Q: What does r²SCAN give for a Ga atom (bonded to 4 O; 3.87 Å from the defect) at an O vacancy holding one H (charge -1; as H on metal; the missing O was bonded to 3 Ga; nearest metals Ga at 1.7 Å, Ga at 1.8 Å, Ga at 2.2 Å, Zn at 2.9 Å and Ga at 3.1 Å) in amorphous ternary oxide containing gallium and zinc in a mole ratio of 2 to 1 (remark: not checked against measurements; a learned potential made the glass; metals trap two of the electrons; without the cell's charged background, about 0.2 eV higher per unit of positive charge; with the core hole its sign may differ)?
A: The Ga 1s XPS binding energy shift (initial-state approximation) referenced to the mean of all Ga sites in the defect-free film is -0.09 eV and the defect-induced initial-state shift in the Ga 1s binding energy of the same atom is -0.14 eV.

Q: What does ωB97M-V/SMD//B3LYP-D4 give for the aqueous-phase scission of the Si-O linkage by H2F3⁻ in the Si(CH3)(OH)2-OSi(OH)3 cluster representing an organosilicate low-κ dielectric (3 additional explicit H₂O, etchant at 1 mol L⁻¹, associative reaction path) (remark: this method missed its lab check; in ωB97M-V/SMD it lies below a neighboring minimum, so is no barrier from that side)?
A: The ΔG of TS2 vs. separated reactants (H transfer, 25 °C) is 46.9 kJ/mol.

Task: estimate the HSE06 on r2SCAN geometries result for a Zn atom (with a share of the trapped electrons; neighbours O at 1.99, 2.06 and 2.17 Å; nearest metal Zn at 2.43 Å; 1.6 Å from the defect) at an O vacancy with one H 2.4 Å away (charge -1; as H on metal; the missing O was bonded to 1 In and 2 Zn; the metals nearest to the vacant site are Zn at 1.5 Å, Zn at 1.6 Å, In at 2.4 Å, Zn at 2.8 Å and Zn at 2.9 Å) in amorphous In-Ga-Zn-O (In:Ga:Zn = 5:1:6) (remark: such values missed their lab check; a learned potential made the glass; it may ionize in a larger cell; metals trap two of the electrons, and in HSE06 such forms are almost never as stable as charge +1).
Answer: ⁶⁷Zn quadrupolar coupling constant C_Q -24.3 MHz and quadrupolar asymmetry parameter ηQ 0.55

Q: What does ωB97M-V//ωB97X-D3(BJ) give for the gas-phase abstraction Ni(Me-amd)2 + H → Ni(CH3NC(CH3)NCH2)(Me-amd) + H2 (Me-amd: N,N'-dimethylacetamidinate) (remark: spin-contaminated)?
A: The Eckart tunnelling factor κ at 100 °C for the highest TS is 1.4, the Eckart tunnelling factor κ at 200 °C for the highest TS is 1.2, the Eckart tunnelling factor κ at 300 °C for the highest TS is 1.2 and the Eckart tunnelling factor κ at 400 °C for the highest TS is 1.1.

Task: estimate the HSE result for B_Al-V_Al in wurtzite AlN in #186 (charge -1, spin 1, about C1 symmetry, nucleus: Al with 4 N at 1.87 to 1.93 Å, 3.02 Å from the atom with the most spin).
Answer: ²⁷Al quadrupolar coupling constant 5.36 MHz, electric field gradient asymmetry parameter 0.31, spin-up minus spin-down electron count in the atom's Voronoi cell 0.001 electrons, integrated s spin density inside the atomic PAW sphere -0.003 electrons, PAW-sphere p spin population of the atom -0.005 electrons and d-orbital spin population in the atom's PAW sphere 0.004 electrons

Q: What does PBEsol on rescaled r2SCAN geometries give for an unsupported 1.3-nm-thick nanosheet with (0001) faces, made of TaN in #187 (9-atomic-layer slab, Ta termination on both surfaces, ordered H overlayer adsorbed on the upper one at a coverage of 6.7 atoms/nm²) (remark: a slightly lower magnetic state may exist)?
A: The DOS at EF per conductor atom is 0.222 states/(eV atom).

Q: What does r²SCAN give for an O atom (bonded to 4 Zn; 2.97 Å from the defect) at an O vacancy holding one H (charge -1; as H on metal; the missing O was bonded to 4 Zn; nearest metals Zn at 1.6 Å, Zn at 1.7 Å, Zn at 1.7 Å, Zn at 2.2 Å and Zn at 3.5 Å) in amorphous ternary oxide containing gallium and zinc in a mole ratio of 1 to 5 (remark: not checked against measurements; a learned potential made the glass; metals trap two of the electrons, and in HSE06 such forms are almost never as stable as charge +1; without the cell's charged background, about 0.2 eV higher per unit of positive charge; with the core hole its sign may differ)?
A: The O 1s XPS binding energy shift (initial-state approximation) referenced to the mean of all O sites in the defect-free film is -0.12 eV and the defect-induced initial-state shift in the O 1s binding energy of the same atom is -0.08 eV.

Q: What does rev-vdW-DF2//r2SCAN+rVV10 give for the ligand transfer F* + HCl → Cl* + HF, which hands Cl to a top Al atom (originally bonded to 5 F) on α-AlF3(01-12) at its fivefold-coordinated site (1.92 nm² surface cell) (remark: not checked against measurements; the ligand ends on another atom)?
A: The E(separated products) − E(most strongly bound state found) is 1.43 eV.

Task: estimate the HSE06-D3(BJ)//r2SCAN+rVV10 result for the ligand transfer F* + AlCl(CH3)2 → CH3* + AlFCl(CH3), which hands CH3 to a top Al atom (originally bonded to 2 O and 2 F) on fluorine-passivated α-Al2O3(0001) with 10.2 fluorine atoms per nm² (1.37 nm² surface cell) (remark: r2SCAN+rVV10 missed its lab check on barriers; a higher saddle may lie on the way; a more strongly bound state lies off this path; the starting site has a lower form).
Answer: maximum energy climb along the path through desorption, from any state to a later one 1.37 eV

Task: estimate the HSE06 on r2SCAN+rVV10 geometries result for Y,Cl-codoped t-ZrO2 (P42/nmc) with 3.12% Y on the cation sublattice and 1.56% Cl on the anion sublattice (fully relaxed, single Zr31YO63Cl SQS) (remark: not checked against measurements).
Answer: highest occupied level relative to that of the polar Pca2_1 phase, aligned at the anions -0.03 eV and anion-aligned conduction band edge, with the polar Pca21 phase's conduction band edge as zero 0.18 eV

Q: What does PBEsol with a finer k-mesh on r2SCAN+rVV10 geometries give for a short-circuited TiN(111)/Hf0.5Zr0.5O2(001)/TiN(111) capacitor with a polar Pca2_1 film and Ti-terminated electrodes (8 cation planes thick, ordered alloy, rock-salt TiN strained to fit the film, abrupt single-domain model, polarization counted from cubic fluorite, with 1/2 O added for each outermost cation at its top interface, at the bottom electrode) (remark: the same calculation in r2SCAN+rVV10 missed its lab check; electrons in the film probably pin an interface's barrier; includes any change in the interface's bonding)?
A: The Φn(P away from electrode) − Φn(P toward electrode) is 0.38 eV.

Task: estimate the HSE result for the point defect F_i in GaAlSb2 in #115 (atomically ordered alloy, each species in equilibrium with its pure elemental phase) (remark: a lower state may be missing; not checked against measurements).
Answer: defect formation energy at mid-gap -3.01 eV, preferred defect charge q with the electron chemical potential at mid-gap -1 e, formation energy E_f of the defect with charge +1 for a Fermi level at the top of the valence band -2.65 eV and formation energy E_f of the defect with charge -1 for a Fermi level at the top of the valence band -2.47 eV

Q: What does ωB97M-V/SMD//B3LYP-D4 give for the aqueous cleavage of the Si-O bond of Si-OH at a corner of the cage Si4O6, whose other corners bear H (a cluster model of SiO2) by OH⁻ (3 further explicit waters, etchant at 1 mol/L, a second alternative to the lowest path found, associative path) (remark: this method missed its lab check)?
A: The Gibbs free energy barrier at 25 °C (largest rise from the reactants or any preceding minimum) is 66.3 kJ/mol.

Task: estimate the rev-vdW-DF2 result for the band of the antisymmetric La-O stretch of OH bonded to three La (mixed with the bend of OH bonded to three La; 4 modes per cell) on hydroxylated hexagonal La2O3(0001), with 10.0 OH per nm² (1.2 nm² cell) (remark: such values missed their lab check in r2SCAN+rVV10; one of several forms of this termination; less sure, as it couples to atoms that were held).
Answer: harmonic vibrational frequency (intensity-weighted average) 380 cm-1

Task: estimate the HSE result for N_O-V_Al in rhombohedral LaAlO3 in #167 (charge-state-specific ground-state geometry) (remark: rough, as the host's stress is far from linear; not checked against measurements).
Answer: Ω_rel for q = +1 with EF at the valence-band maximum 6.1 Å³ and relaxation volume of the defect with charge +1, electron chemical potential at the CBM 4.6 Å³

Task: estimate the GGA-PBEsol result for the 8-formula-unit BaZrO3 perovskite supercell with 1 Mg substituted for Ba (stress-free, space group Amm2, pseudocubic axes a ≤ b ≤ c) (remark: the same calculation in r2SCAN+rVV10 missed its lab check; the cell is polar, so this may be a frozen ferroelectric's response).
Answer: frequency of the a-polarised soft phonon 105 cm-1, soft-mode frequency along the b axis 217 cm-1, c-axis soft-mode frequency 217 cm-1, relative contribution of the soft mode to the lattice dielectric constant along a 0.12, proportion of the ionic dielectric response along b arising from the soft phonon 0.17 and proportion of the ionic dielectric response along c arising from the soft phonon 0.17

Task: estimate the HSE06 (relaxed in HSE06) result for missing oxygen atom in amorphous In-Ge oxide with an In-to-Ge atomic ratio of 5:1 (EF at the CBM, referenced to ½O2) (remark: a learned potential made the glass; not checked against measurements).
Answer: standard deviation of the formation energy over sites, charge state +2 0.69 eV

Q: What does PBEsol ΔSCF on r2SCAN+rVV10 geometries give for a surface Zn atom (bonded to 3 O, and to C of the adsorbate; 1.0 Å below the adsorbate-free surface's top heavy atom) beside reacted AlMe3 (split into C2H6Al (on O) and CH3 (on Zn)) on hydroxyl-covered wurtzite-type ZnO(0001) bearing 5.6 bridge-bonded OH groups per square nanometer (coverage = 0.92/nm2) (remark: its lab check passed, but had no case like this; the slab has an unscreened polarization field; the slab's own field lowers the top's lines by roughly 0.2 eV against the substrate's; other products may be lower)?
A: The Zn 2p3/2 core-level shift with respect to the substrate line is -0.29 eV.

Task: estimate the GGA-PBEsol result for non-polar orthorhombic (Pbcn) HfO2 with Y on 6.25% of the cation sites and W on 3.12% of the cation sites (stress-free, one quasi-random Hf29Y2WO64 cell) (remark: not checked against measurements).
Answer: short lattice constant of the pseudocubic cell 4.923 angstrom, intermediate axis length of the pseudocubic unit cell 5.211 angstrom and longest pseudocubic lattice parameter 5.725 angstrom

Q: What does r2SCAN on HSE06 geometries give for the point defect Ti_Ge in hexagonal GeO2 (charge +1, spin 1/2, about C1 symmetry, nucleus: O with 1 Ge at 1.76 Å and 1 Ti at 1.76 Å, 2.88 Å from the atom with the most spin) (remark: a lower, rearranged state exists)?
A: The ¹⁷O nuclear quadrupole coupling e²Qq/h is -4.42 MHz and the spin-up minus spin-down electron count in the atom's Voronoi cell is 0.044 electrons.

Q: What does r²SCAN give for Mn on C's site in Mo2C in Pbcn (remark: not checked against measurements)?
A: The Mn impurity formation energy, referenced to bulk Mn and diamond is 4.68 eV.

Task: estimate the TASK on r2SCAN geometries result for β-Ga2O3:Mn (C2/m) with [Mn] = 1.6×10²¹ cm⁻³ (4.17% of the Ga sites) (neutral impurity under periodic boundary conditions, site surrounded by 6 O, site-symmetry group m (Cs), cell held at the undoped r2SCAN lattice, without spin-orbit coupling) (remark: not checked against measurements; another form is close in energy, and other methods may prefer it).
Answer: mean energy of the third-lowest minority-spin Mn d level in the conduction band (above the valence band edge) 6.53 eV, bottom of the third-lowest minority-spin Mn d level in the conduction band (above the valence band edge) 6.34 eV, top of the third-lowest minority-spin Mn d level in the conduction band (above the valence band edge) 6.74 eV, filling of the third-lowest minority-spin Mn d level in the conduction band 0.0 % and share on Mn of the third-lowest minority-spin Mn d level in the conduction band 64 %

Q: What does harmonic transition-state theory on r2SCAN+rVV10//rev-vdW-DF2 give for the reaction Hf(N(CH3)2)(NH2)(Cp)* → Hf(NH2)(Cp)* + N(CH3)2* on Hf/N-terminated HfN(100) (remark: the same calculation in rev-vdW-DF2 missed its lab check on barriers)?
A: The log₁₀ of the forward rate constant kf (s⁻¹) at 200 °C is 2.0, the log₁₀ of the forward rate constant kf (s⁻¹) at 300 °C is 3.9, the log₁₀ of the forward rate constant kf (s⁻¹) at 400 °C is 5.3 and the log10 of the reverse rate constant in s⁻¹ at 300 °C, per site at unit coverages is 5.1.

Q: What does rev-vdW-DF2 give for an atomic O overlayer on CoSi(100) with mixed Co/Si termination (O at a coverage of 5.1 × 10¹⁸ atoms m⁻²) (remark: this method missed its lab check on pure metals; the clean slab may be magnetic)?
A: The E_ads per O atom vs. gas-phase H2O − H2, negative when exothermic is -0.34 eV.

Task: estimate the r2SCAN+rVV10 result for a gain peak (mostly the O-H stretch of hydrogen-bonded OH bonded to Mo) in the infrared difference spectrum (after less before, reacting groups only, field normal to the surface, 20 cm-1 line width) of the step O-MoCl3(OH)* + H2O → O-MoCl2(OH)2* + HCl (earlier: MoCl5 binds at O-H and loses Cl as HCl, then H2O replaces the grafted group's Cl with OH, releasing HCl) on α-cristobalite SiO2(101) with a single-silanol density of 4.9 nm⁻² (cell area 1.6 nm²) (remark: such values missed their lab check in r2SCAN+rVV10; the product may have lower forms).
Answer: harmonic vibrational frequency 3157 cm-1

Q: What does HSE06 on r2SCAN+rVV10 geometries give for polar orthorhombic (Pca21) ZrO2 with Y on 3.12% of the cation sites and V on 3.12% of the cation sites (stress-free, one quasi-random Zr30YVO64 cell, uniform polarization reversal through the tetragonal structure)?
A: The calculated E_gap (at the transition state) is 3.63 eV.

Task: estimate the HSE06 on r2SCAN geometries result for an O atom (bonded to 2 Ga and 2 Zn at 1.91 to 2.13 Å) in amorphous In-Ga-Zn oxide (In:Ga:Zn = 2:3:1) (defect-free, quenched sample 8) (remark: such values missed their lab check; a learned potential made the glass).
Answer: C_Q (e²qQ/h) of ¹⁷O 3.74 MHz

Q: What does HSE06 on r2SCAN geometries give for an O atom (bonded to 3 In and 1 Ga; 3.45 Å from the defect) at an O vacancy holding one H (charge -1; as H on metal; the missing O was bonded to 1 In, 2 Ga and 1 Zn; nearest metals Zn at 1.9 Å, Ga at 1.9 Å, In at 2.5 Å, Ga at 2.9 Å and Ga at 3.1 Å) in amorphous InGaZnO4 (remark: such values missed their lab check; a learned potential made the glass; it may ionize in a larger cell; metals trap two of the electrons, and in HSE06 such forms are almost never as stable as charge +1; includes a lasting rearrangement of the glass; the sign means little, as η is near 1)?
A: The C_Q (e²qQ/h) of ¹⁷O is 2.95 MHz.

Q: What does HSE give for Ir on Zr's site in monoclinic ZrO2 in P21/c (charge +1, spin 1, about C1 symmetry, nucleus: Zr with 7 O at 2.04 to 2.27 Å, 3.21 Å from the atom with the most spin) (remark: not checked against measurements; the ground state is unsure)?
A: The quadrupolar coupling constant of ⁹¹Zr is 26.5 MHz and the electric field gradient asymmetry parameter is 0.79.

Task: estimate the r2SCAN+rVV10 result for the band of the bend of CH bonded to two C and Ir (mixed with the C-C stretch of CH bonded to two C and Ir; the 2nd highest in wavenumber of 6 such; one mode per cell) at the reacting site after the step RuCp2 → Ru(C5H5)* + C5H5* on Ir(111) surface with a (2×2) overlayer of O in fcc hollows at 0.25 ML coverage (cell area 1.0 nm²) (remark: not checked against measurements; the product may have lower forms).
Answer: infrared band strength per cell for out-of-plane polarisation 0.1 km/mol

Task: estimate the ωB97M-V//ωB97X-D3(BJ) result for the product complex of the gas-phase reaction Ru(EtCp)(dmpd) + SiH(NH2)3 → RuH(EtCp) + Si(NH2)3(CH(C(CH2)(CH3))2) (singlet; second reactant: a molecular model of a hydride on nitride; surface modeled: silicon nitride; dmpd: 2,4-dimethylpentadienyl) (remark: not checked against measurements).
Answer: enthalpy at 298 K with respect to the infinitely separated reactants 1.9 kJ/mol

Q: What does r2SCAN+rVV10 give for tin cluster containing 4 atoms, supported on platinum(111) (energetically best arrangement flat on the substrate) (remark: the program warned about an electronic state)?
A: The minimum Sn–Sn distance within the cluster is 3.37 angstrom, the min. distance to a surface platinum atom is 2.58 angstrom, the cluster charge by Bader (QTAIM) partitioning is 2.87 e, the cluster-projected net spin moment, Hirshfeld scheme is 0.0 Bohr magnetons and the E_adh, frozen free-cluster reference (positive = bound) is 16.49 eV.